{"compound": "Ta2B", "space_group": "R3m", "method": "PBEsol", "ρλ along the c-axis [10⁻¹⁶ Ω m²]": 59.62}
{"compound": "HfAu3S4", "space_group": "P-43m", "method": "r²SCAN", "atomic volume [Å3/atom]": 26.5}
{"compound": "Cd4Hg3S6Se", "space_group": "#160", "system": "under 2 GPa", "method": "HSE06", "atomic volume [Å3/atom]": 25.3}
{"compound": "CsNa2CuO2", "space_group": "I4/mmm", "method": "PBEsol", "lattice parameter a [Å]": 4.627, "volumetric mass density [g/cc]": 4.342, "average nearest-neighbor distance [Å]": 2.217}
{"compound": "Sn3SeS5", "space_group": "#156", "method": "LDA", "effective mass of electrons [m_0]": 0.40}
{"compound": "TiRh5", "space_group": "#65", "method": "r2SCAN-L", "mean density of states in a window of roughly ±0.2 eV centred on E_F [states/eV per atom]": 1.118}
{"compound": "Al3N2P", "space_group": "#156", "method": "optB88-vdW", "mean density of states in a window of roughly ±0.4 eV centred on E_F [states/eV per atom]": 0.047}
{"compound": "InGaAl2N4", "space_group": "#12", "system": "under 12 GPa", "method": "HSE06", "remark": "without LO-TO splitting", "highest Γ-point phonon frequency [cm^-1]": 759}
{"compound": "tantalum(V) oxide", "space_group": "#65", "system": "applied [100]–[010] shear of +3.6%", "expt.": "unstrained Ta2O5 (phase not stated): band gap = 4.2 eV (300 K)", "method": "revPBE0", "calculated bandgap energy [eV]": 4.52}
{"compound": "Ba2AgO4", "space_group": "#139", "method": "r2SCAN+D4", "ΔE_f [eV atom⁻¹]": -1.87}
{"compound": "LiLa2O3H", "space_group": "#71", "method": "PBEsol", "wavenumber of the lowest-lying optical phonon at the Brillouin zone centre (negative if imaginary) [cm^-1]": 98.23}
{"compound": "NbTaV", "space_group": "#74", "system": "applied [100]–[001] shear of +4.5%", "method": "SevenNet-l3i5 (machine-learned potential)", "wavenumber of the lowest-lying optical phonon at the Brillouin zone centre (negative if imaginary) [cm^-1]": 72.97}
{"compound": "TlAlPAs", "space_group": "#115", "method": "PBEsol", "elastic stiffness constant C33 [GPa]": 86.57, "elastic stiffness constant C44 [GPa]": 40.93, "Poisson's ratio (Hill)": 0.289, "longitudinal sound speed in the polycrystalline material [km/s]": 4.309, "polycrystalline shear wave velocity [km/s]": 2.348, "elastic-constant Debye temperature T_D [K]": 267.5}
{"compound": "Ge3S4Se2", "space_group": "C2/m", "method": "LDA", "remark": "doubtful: it includes the strain energy of another functional's geometry", "ΔE_f [eV atom⁻¹]": -0.28}
{"compound": "IrSbTe", "space_group": "Pca21", "method": "BEEF-vdW", "effective mass of electrons [m_0]": 0.94}
{"compound": "HfNb2WN4", "space_group": "Pmm2", "method": "r²SCAN", "remark": "doubtful", "λ_ep": 0.141, "conduction-electron mean free path at 300 K [nm]": 14.57}